Computed values

HSE06 + Boltzmann transport with a constant relaxation time gives calcium platinum antimonide (CaPtSb) [No. 62] (r2SCAN structure, axes b < a < c) (remark: the same calculation in r2SCAN missed its lab check on Hall coefficients for a constant mean free path; a component's sign depends on the scattering that is assumed; so anisotropic that a polycrystal's value can lie far from the mean) a low-field Hall coefficient R_0 for H ∥ a at T = 295 K of 8.05 ×10⁻¹⁰ m³/C, an ordinary R_H (B ∥ b, B → 0, 295 K) of 0.816 ×10⁻¹⁰ m³/C, a low-field ordinary Hall coefficient R_H at 295 K for B ∥ c of 3.87 ×10⁻¹⁰ m³/C and a 295 K ordinary Hall coeff. (low field, avg. over directions, − for electrons, + for holes) of 4.25 ×10⁻¹⁰ m³/C.
HSE06 + Boltzmann transport with a constant mean free path predicts that CaAuBi intermetallic [No. 186] (r2SCAN structure) (remark: the same calculation in r2SCAN missed its lab check; without dispersion, so weakly bound layers or chains may lie too far apart; its Fermi surface is small, so slight doping could change this greatly; the mean Hall coefficient's sign depends on the scattering that is assumed; so anisotropic that a polycrystal's value can lie far from the mean) has a low-field Hall coefficient R_0 for H ∥ a at T = 295 K of 100 ×10⁻¹⁰ m³/C, a low-field ordinary Hall coefficient R_H at 295 K for B ∥ c of -98.9 ×10⁻¹⁰ m³/C and a 295 K ordinary Hall coeff. (low field, avg. over directions, − for electrons, + for holes) of 33.8 ×10⁻¹⁰ m³/C.
LAK + Boltzmann transport with a constant mean free path predicts that NaTl-type LiCd [Fd-3m] (r2SCAN structure) (remark: the same calculation in r2SCAN missed its lab check) has an ordinary low-field Hall coefficient R_H at 295 K (negative for electrons) of 0.678 ×10⁻¹⁰ m³/C.
LAK + Boltzmann transport with a constant relaxation time predicts that ZrCo3B2 [P6/mmm] (r2SCAN structure) (remark: the same calculation in r2SCAN missed its lab check on Hall coefficients for a constant mean free path; the lattice has imaginary phonons at 295 K in one or more functionals; the mean Hall coefficient's sign depends on the scattering that is assumed; so anisotropic that a polycrystal's value can lie far from the mean) has a low-field Hall coefficient R_0 for H ∥ a at T = 295 K of 1.14 ×10⁻¹⁰ m³/C, a low-field ordinary Hall coefficient R_H at 295 K for B ∥ c of -0.392 ×10⁻¹⁰ m³/C and a 295 K ordinary Hall coeff. (low field, avg. over directions, − for electrons, + for holes) of 0.628 ×10⁻¹⁰ m³/C.
PBEsol + Boltzmann transport with a constant mean free path predicts that LaAuIn intermetallic [No. 189] (r2SCAN structure) (remark: the same calculation in r2SCAN missed its lab check; so anisotropic that a polycrystal's value can lie far from the mean) has a low-field Hall coefficient R_0 for H ∥ a at T = 295 K of 3.92 ×10⁻¹⁰ m³/C, a low-field ordinary Hall coefficient R_H at 295 K for B ∥ c of 12.5 ×10⁻¹⁰ m³/C and a 295 K ordinary Hall coeff. (low field, avg. over directions, − for electrons, + for holes) of 6.77 ×10⁻¹⁰ m³/C.
HSE06 + Boltzmann transport with a constant relaxation time predicts that Heusler Ni₂ZrIn [No. 225] (r2SCAN structure) (remark: the same calculation in r2SCAN missed its lab check on Hall coefficients for a constant mean free path; the mean Hall coefficient's sign depends on the scattering that is assumed) has an ordinary low-field Hall coefficient R_H at 295 K (negative for electrons) of 0.640 ×10⁻¹⁰ m³/C.
HSE06 + Boltzmann transport with a constant relaxation time gives LaNiC2 [Amm2] (r2SCAN structure, axes a < b < c) (remark: the same calculation in r2SCAN missed its lab check on Hall coefficients for a constant mean free path; a component's sign depends on the scattering that is assumed; so anisotropic that a polycrystal's value can lie far from the mean) a low-field Hall coefficient R_0 for H ∥ a at T = 295 K of 8.47 ×10⁻¹⁰ m³/C, an ordinary R_H (B ∥ b, B → 0, 295 K) of -1.10 ×10⁻¹⁰ m³/C, a low-field ordinary Hall coefficient R_H at 295 K for B ∥ c of -0.782 ×10⁻¹⁰ m³/C and a 295 K ordinary Hall coeff. (low field, avg. over directions, − for electrons, + for holes) of 2.20 ×10⁻¹⁰ m³/C.
HSE06 + Boltzmann transport with a constant mean free path predicts that strontium iridium germanide (SrIrGe₃) [No. 107] (r2SCAN structure) (remark: the same calculation in r2SCAN missed its lab check; the mean Hall coefficient's sign depends on the scattering that is assumed) has a low-field Hall coefficient R_0 for H ∥ a at T = 295 K of -0.335 ×10⁻¹⁰ m³/C, a low-field ordinary Hall coefficient R_H at 295 K for B ∥ c of 0.871 ×10⁻¹⁰ m³/C and a 295 K ordinary Hall coeff. (low field, avg. over directions, − for electrons, + for holes) of 0.067 ×10⁻¹⁰ m³/C.
PBEsol + Boltzmann transport with a constant mean free path predicts that CaCu5-type YCu₅ (r2SCAN structure) (remark: the same calculation in r2SCAN missed its lab check; so anisotropic that a polycrystal's value can lie far from the mean) has a low-field Hall coefficient R_0 for H ∥ a at T = 295 K of -0.560 ×10⁻¹⁰ m³/C, a low-field ordinary Hall coefficient R_H at 295 K for B ∥ c of -3.47 ×10⁻¹⁰ m³/C and a 295 K ordinary Hall coeff. (low field, avg. over directions, − for electrons, + for holes) of -1.53 ×10⁻¹⁰ m³/C.
LAK + Boltzmann transport with a constant relaxation time predicts that Ti₂AlN MAX phase (r2SCAN structure) (remark: the same calculation in r2SCAN missed its lab check on Hall coefficients for a constant mean free path) has a low-field Hall coefficient R_0 for H ∥ a at T = 295 K of -1.91 ×10⁻¹⁰ m³/C, a low-field ordinary Hall coefficient R_H at 295 K for B ∥ c of -2.14 ×10⁻¹⁰ m³/C and a 295 K ordinary Hall coeff. (low field, avg. over directions, − for electrons, + for holes) of -1.99 ×10⁻¹⁰ m³/C.
r2SCAN + spin-orbit coupling + Boltzmann transport with a constant relaxation time predicts that lutetium molybdenum selenide (LuMo₆Se₈) [No. 148] (r2SCAN structure) (remark: the same calculation in r2SCAN missed its lab check on Hall coefficients for a constant mean free path; the mean Hall coefficient's sign depends on the scattering that is assumed; so anisotropic that a polycrystal's value can lie far from the mean) has a low-field Hall coefficient R_0 for H ∥ a at T = 295 K of 13.4 ×10⁻¹⁰ m³/C, a low-field ordinary Hall coefficient R_H at 295 K for B ∥ c of -17.8 ×10⁻¹⁰ m³/C and a 295 K ordinary Hall coeff. (low field, avg. over directions, − for electrons, + for holes) of 2.99 ×10⁻¹⁰ m³/C.
r2SCAN + spin-orbit coupling + Boltzmann transport with a constant relaxation time predicts that D019 Ni₃Sn (r2SCAN structure) (remark: the same calculation in r2SCAN missed its lab check on Hall coefficients for a constant mean free path; the mean Hall coefficient's sign depends on the scattering that is assumed; so anisotropic that a polycrystal's value can lie far from the mean) has a low-field Hall coefficient R_0 for H ∥ a at T = 295 K of 0.228 ×10⁻¹⁰ m³/C, a low-field ordinary Hall coefficient R_H at 295 K for B ∥ c of -1.93 ×10⁻¹⁰ m³/C and a 295 K ordinary Hall coeff. (low field, avg. over directions, − for electrons, + for holes) of -0.492 ×10⁻¹⁰ m³/C.